1. ordered Ge<sub>0.5</sub>Sn<sub>0.5</sub>C [R3m], (11-20) surface plane, 5.1 Å thick: PET-OMat-S (machine-learned potential) surface energy per unit area 0.72 J m⁻²